{"formula": "BiTe3Y4", "sg": "#139", "case": "(100) facet, 15.3 Å film", "xc": "DFT-LDA", "work function [eV]": 3.57}
{"formula": "AgAl2Cu4", "sg": "#139", "case": "(100) facet, 7.5 Å film", "xc": "HSE", "work function [eV]": 3.98}
{"formula": "Co3Si", "sg": "#63", "case": "(001) facet, 7.3 Å film", "xc": "r²SCAN", "work function [eV]": 4.74}
{"formula": "Al4CoIrRh2", "sg": "#166", "case": "(10-10) facet, 4.8 Å film", "xc": "GGA-PBEsol", "remark": "doubtful: this method may have relaxed the cell to another structure than the given one", "work function [eV]": 4.61}